Calculated properties

According to r²SCAN ΔSCF on r²SCAN+rVV10 geometries, an O atom (in C2F3O2; bonded to C, and to Hf of the surface; one of 2 alike) of reacted CF3COOH (split into C2F3O2 (on Hf) and H (on O)) on hydroxylated m-HfO2(-111) with terminal and bridging OH coverages of 2.3 and 2.3 nm⁻² (surface coverage 0.76 nm⁻²) (remark: not checked against measurements; other products may be lower) has an O 1s core-level shift with respect to C-bound O in gaseous CF3COOH of -1.77 eV, an initial-state contribution to the O 1s core-level shift relative to O bonded to C in gas-phase CF3COOH of 0.12 eV and a final-state effect on the O 1s core-electron binding energy shift from O bonded to C in gaseous CF3COOH of -1.89 eV. At the optB88-vdW//rev-vdW-DF2 level, BH3 adsorbed on Ru(0001) precovered with 2.5 acac per nm² (1.59 nm² cell, acac: acetylacetonate) (remark: the same calculation in rev-vdW-DF2 missed its lab check on clean surfaces; the clean surface's cell may differ in width) shows a ΔE_ads relative to the clean surface (positive = weaker adsorption) of 0.07 eV. At the PBE0-D3(BJ)//ωB97X-D3(BJ) level, the homogeneous gas-phase protolytic reaction between IrF6 and HCl producing IrClF5 and HF (remark: the same calculation in ωB97M-V missed its lab check on transition metals' reaction enthalpies; strong spin-orbit coupling is left out) shows an enthalpy of reaction at 298 K of -39.0 kJ mol⁻¹. At the r²SCAN+rVV10 level, Y-doped polar orthorhombic Hf0.5Zr0.5O2 (Pca2₁) with Y on 6.25% of cation sites and charge-compensating vacancies on 1.56% of O sites (film orientation (111), +2% biaxial strain, single quasi-random Hf15Zr15Y2O63 supercell, lowest unconstrained path located for switching 32 formula units) shows a transition-state volume per cation of 34.33 Å³ and a calculated energy band gap (at the transition state) of 4.2 eV.